DFT results

Compound & Case & Functional & Remark & Result \\
\hline
surface reaction CHCHCHC_ads → CHCHC_ads + CH_ads at the Co/Si-terminated (100) surface of CoSi & - & r2SCAN+rVV10//rev-vdW-DF2 & not checked against measurements; the slab's lower magnetic state isn't used & reaction energy with each species adsorbed separately 0.52 eV \\
reaction Al(N(CH3)2)3F* → Al(N(CH3)2)2F* + N(CH3)2* on Al-terminated γ-TiAl(110) & - & rev-vdW-DF2 & this method puts whole depositions too far uphill & reaction energy with each species adsorbed separately -0.61 eV \\
the reaction MoNI* + H* → MoN* + HI* on Mo/N-terminated β-Mo2N(001) & - & rev-vdW-DF2 & this method puts whole depositions too far uphill & reaction energy with each species adsorbed separately 2.46 eV \\
non-crystalline HfO2 with 6.7 surface OH groups per square nanometer & reaction [C2H5S]* + HfCp(NMe2)3 → NMe2* + [C2H5S]Hf(C5H5)(NMe2)2 (HfCp(NMe2)3 = (cyclopentadienyl)tris(dimethylamido)hafnium) at a full inhibitor layer of ethanethiol (bound by EtSH + OH* → C2H5S* + H2O; 3.3 per nm²), less one molecule per cell,, 1.19 nm² cell & r2SCAN+rVV10 & not checked against measurements; one patch of a glass that a learned potential made & energy of the adsorbed products relative to the separated reactants -0.92 eV \\
rebonded SB step model of otherwise clean Si(001)-(2 × 1) & reaction H* + H* → H2(g) (recombinative desorption) at two neighbouring rebonded atoms at a step's foot (Ge-H and Ge-H), 4.73 nm² cell & RPBE//r2SCAN+rVV10 & not checked against measurements; a structure isn't fully relaxed; the steps were kept buckled, though a level form with spins is lower in some methods & ΔE to the non-interacting products (reaction energy) 0.93 eV; energy of reaction to the adsorbed products (desorption not included) 0.95 eV; energy of desorption of the gaseous product -0.02 eV \\
conversion of one adsorbed H2O2 to 2 adsorbed OH species on the rhodium (111) surface precovered by CH3C at an areal density of 6.0 per nm² & 1.01 nm² cell & RPBE//rev-vdW-DF2 & not checked against measurements & reaction energy with each species adsorbed separately -2.14 eV \\
the reaction Ta(CH3O)3(NH2)* → Ta(CH3O)3(NH)* + H* on N-terminated ε-TaN(10-11) & - & rev-vdW-DF2 & this method puts whole depositions too far uphill & reaction energy with each species adsorbed separately -0.90 eV \\
decomposition step of surface-bound cyclic C(CH)CHCHCHCH to cyclic C(C)CHCHCHCH plus adsorbed H on Ir(211) & - & optB88-vdW//rev-vdW-DF2 & not checked against measurements & reaction energy with each species adsorbed separately -0.39 eV \\
borophosphosilicate glass (BPSG) with 3 B and 2 P atoms per 14 Si atoms (Si28B6P4O75 cell) & reaction Si-O + H2O → Si-OH + H-O of one molecule with one Si-O bond, at one 1.64 Å bond picked as typical, with the attacked Si bonded to 4 O, and the leaving O to 2 Si at an angle of 128° to the bond & rev-vdW-DF2 on r2SCAN+rVV10 geometries & the same calculation in r2SCAN+rVV10 missed its lab check on reaction energies; the glass is a bond-switching model & reaction energy relative to the gas-phase molecule and the pristine glass (negative = exothermic) 0.13 eV \\
the reaction CH2CHCH2O* + O* → CH2CHCHO* + OH* on Ru(0001) & - & rev-vdW-DF2 & not checked against measurements & reaction energy with each species adsorbed separately 0.31 eV \\
non-crystalline Al2O3 with 7.2 surface OH groups per square nanometer & reaction O-H* + MoOF4 → O-MoOF3* + HF, 1.11 nm² cell & ωB97M-V//r2SCAN+rVV10 & not checked against measurements; one patch of a glass that a learned potential made; other bonds change too; the slab has a lower form & energy of the adsorbed products relative to the separated reactants -1.65 eV; E(separated products) − E(separated reactants) -1.19 eV; energy required to desorb the gaseous product 0.46 eV \\
a-Si3N4 surface bearing 4.3 NH2 groups and 4.3 NH groups per nm² & reaction BuCCH → C6H9* + H* (by C-H scission, opening one of the surface's Si-N bonds; BuCCH = 1-hexyne), 1.16 nm² cell & optB88-vdW//r2SCAN+rVV10 & not checked against measurements; its edge-sharing tetrahedra may be unusually reactive; one patch of a glass that a learned potential made; the slab has a lower form & energy of the adsorbed products relative to the separated reactants -0.62 eV \\
dissociation of adsorbed CHCHCHCHCHO into adsorbed CHCHCCHCHO and H on Cu(111) & - & r2SCAN+rVV10//rev-vdW-DF2 & not checked against measurements & reaction energy with each species adsorbed separately 0.33 eV \\
conversion of adsorbed HCOOH and adsorbed oxygen into adsorbed HCOO and adsorbed OH on Mo(111) & - & r2SCAN+rVV10//rev-vdW-DF2 & not checked against measurements & reaction energy with each species adsorbed separately -0.55 eV \\
amorphous SiO2 with one OH group per six Si atoms (Si36O75H6 model) & reaction Si-OH + HCl → Si-Cl + H2O of one molecule with one Si-OH bond, at one 1.61 Å bond picked for a low transition state, with the attacked Si bonded to 4 O, and the leaving O to 1 H and 1 Si at an angle of 125° to the bond & PBE0-D3(BJ) on r2SCAN+rVV10 geometries & the same calculation in r2SCAN+rVV10 missed its lab check on reaction energies; the glass is a bond-switching model & E_products − E_reactants (free molecule and empty glass as reactants, byproduct removed to the gas phase) 0.31 eV \\
Si(100)-(2×1) slab fully F-capped at the dimers, one F per dimer atom & etch step (*Ge)(*Si)SiF2 → the surface without it + SiF2(g) (SiF2 leaving; once the site has reacted with 1 F2; Ge in place of one of the site's Si neighbours), 1.18 nm² cell & HSE06-D3(BJ)//r2SCAN+rVV10 with a ωB97M-V cluster correction & not checked against measurements & ΔE_rxn before desorption of the products 2.53 eV \\
amorphous SiO2 with an areal fluorine density of 4.1 atoms/nm² & etch step (*O)SiF3 + HF(g) + NH3(g) → *OH + NH3(g) + SiF4(g) (HF breaking the last Si-O back bond, with NH3 as the proton's relay; once the site has reacted with 1 HF), at the Si that starts bonded to F at 1.56, F at 1.57, F at 1.57 and O at 1.61 Å, whose 1.61 Å bond breaks, 1.45 nm² cell & rev-vdW-DF2//r2SCAN+rVV10 & not checked against measurements; one patch of a glass that a learned potential made; one site of one small amorphous model; the surface is metastable, as it has a lower form & net energy change from isolated reactants to isolated products -0.24 eV; reaction energy from separated reactants to separated products at the most favorable site found -0.30 eV; final-state energy relative to the separated reactants (products still adsorbed) -1.28 eV; E(both gaseous products desorbed) − E(both adsorbed) 1.04 eV \\
dissociation of adsorbed O3 into adsorbed O2 and O on Ni(111) & - & rev-vdW-DF2 & not checked against measurements; a stray imaginary mode, so a lower structure may lie near & reaction energy with each species adsorbed separately -2.51 eV \\
OH* → H* + O* on W(110) & - & optB88-vdW//rev-vdW-DF2 & not checked against measurements & reaction energy with each species adsorbed separately -1.27 eV \\
clean (10-10) surface of AlN & reaction MoO2Cl2 → MoO2Cl* + Cl* (dissociative adsorption), 0.93 nm² cell & ωB97M-V//r2SCAN+rVV10 & not checked against measurements & overall reaction energy, from the separated reactants to the product -4.77 eV \\
reaction TiCpCl2* + AlH3Cl* → TiHCpCl2* + AlH2Cl* on Al-terminated Al3Ti(110) & - & RPBE//rev-vdW-DF2 & this method puts whole depositions too far uphill & reaction energy with each species adsorbed separately -0.20 eV \\
elementary step IrF5* → IrF4* + F* on the Si-terminated (011) surface of IrSi (axes b < a < c) & - & r2SCAN+rVV10//rev-vdW-DF2 & this method puts whole depositions too far uphill & reaction energy with each species adsorbed separately -2.11 eV \\
hydroxylated monoclinic ZrO2(-111) surface with a bridging OH density of 4.5 nm⁻² & reaction OH* + aniline → NHPh* + H2O (surface group's replacement), 1.33 nm² cell & r2SCAN+rVV10 & not checked against measurements; the product isn't quite the equation's & E(separated products) − E(separated reactants) 0.06 eV; reaction energy excluding product desorption (separated reactants to adsorbed products) -1.19 eV; energy of desorption of the gaseous product 1.26 eV \\
the reaction Ru(chd)(CO)* → Ru(CO)* + chd* on Ru/Si-terminated CsCl-type RuSi(110) & chd: 1,3-cyclohexadiene & optB88-vdW//rev-vdW-DF2 & this method puts whole depositions too far uphill & reaction energy with each species adsorbed separately 0.98 eV \\
the reaction Al(N(CH3)2)2(dmap)* → Al(N(CH3)2)(dmap)* + N(CH3)2* on Al/Ni-terminated NiAl(110) & dmap: 1-dimethylamino-2-propoxide & r2SCAN+rVV10//rev-vdW-DF2 & this method puts whole depositions too far uphill & reaction energy with each species adsorbed separately 0.08 eV \\
Al(CH3CH(CH2)CH3)2(Cp)* → Al(CH3CH(CH2)CH3)2* + (Cp)* on the Al/Co-terminated CoAl(110) surface & - & optB88-vdW//rev-vdW-DF2 & this method puts whole depositions too far uphill & reaction energy with each species adsorbed separately -0.16 eV \\
the reaction SiCl2OH* → SiClOH* + Cl* on Si-terminated Mo3Si(110) & - & RPBE//rev-vdW-DF2 & not checked against measurements & reaction energy with each species adsorbed separately 0.23 eV \\
silicon-rich amorphous SiN:H network in which H makes up 13% of the atoms (Si52N56H16 cell) & reaction Si-N + H2O → Si-OH + H-N of one molecule with one Si-N bond, at one 1.78 Å bond picked for a low transition state, with the attacked Si bonded to 3 N and 1 Si, and the leaving N to 3 Si at angles of 103° and 113° to the bond & r2SCAN on r2SCAN+rVV10 geometries & the same calculation in r2SCAN+rVV10 missed its lab check on reaction energies; the glass is a bond-switching model & reaction energy relative to the gas-phase molecule and the pristine glass (negative = exothermic) -0.75 eV \\
clean (100) surface of TiN & reaction GaMe3 → C3H8Ga* + H* (by C-H scission, with the H going to the surface's N; GaMe3 = trimethylgallium), 1.16 nm² cell & RPBE//r2SCAN+rVV10 & not checked against measurements & energy of the adsorbed products relative to the separated reactants 1.46 eV \\
Ag(111) whose terrace holds 3.5 F atoms per nm² & etch step *AgF + *F → AgF2(g) (the Ag is an adatom, and takes F from the terrace), 1.15 nm² cell & rev-vdW-DF2//r2SCAN+rVV10 & not checked against measurements; the open-shell product is less sure & reaction energy with the separated products as the final state 3.00 eV; ΔE_des of the gaseous product 3.15 eV; negative of the adsorption energy of the gaseous product in its most stable adsorbed form found 3.26 eV \\
CH3CH(CH3)CH(CH3)CH3* → CH3CH(CH3)C(CH3)CH3* + H* on the Al-terminated RuAl(100) surface & - & rev-vdW-DF2 & not checked against measurements & reaction energy with each species adsorbed separately 0.32 eV \\
SiHCl2* → SiCl2* + H* on the Si-terminated (10-11) surface of hexagonal MoSi2 & - & r2SCAN+rVV10//rev-vdW-DF2 & not checked against measurements & reaction energy with each species adsorbed separately -0.87 eV \\